DFT results

CuInSe2 (P2/m, no. 10) by r²SCAN+rVV10 => incompressibility 33 GPa; vs observed: CuInSe2 (chalcopyrite, I-42d): bulk modulus = 48 GPa
Nb6PdAu (Pm-3) by DFT (r2SCAN) => incompressibility 194 GPa
ZrSi2 (Cmcm, no. 63) by DFT (r2SCAN) => incompressibility 130 GPa
Y6Pd16Al7 (Fm-3m) by DFT (r2SCAN) => incompressibility 122 GPa
Zr26Pd27Sn27 (F-43m) by DFT (r2SCAN) => incompressibility 125 GPa
Pt2GaGe2 (P63/mmc, no. 194) by DFT (r2SCAN) => incompressibility 139 GPa
Pb8Cr7OsO32 (P1, no. 1) by DFT (r2SCAN) => incompressibility 42 GPa
MnPd15PS15 (P1, no. 1) by DFT (r2SCAN) => incompressibility 119 GPa
MnSn2 (I4/mcm, no. 140) by DFT (r2SCAN) => incompressibility 56 GPa
mitrofanovite Pt3Te4 by r²SCAN+rVV10 => incompressibility 66 GPa
HgZn2BeTe4 (P-42m) by DFT (r2SCAN) => incompressibility 49 GPa
TiRe4Si5 (Cmmm, no. 65) by DFT (r2SCAN) => incompressibility 262 GPa
ZrAl2Ge (I4/mmm, no. 139) by DFT (r2SCAN) => incompressibility 114 GPa
Ho6AsP4 (Cmcm, no. 63) by DFT (r2SCAN) => incompressibility 84 GPa
AcPbGe (Cmcm, no. 63) by DFT (r2SCAN) => incompressibility 54 GPa
Sc4VC4 (C2/m, no. 12) by DFT (r2SCAN) => incompressibility 137 GPa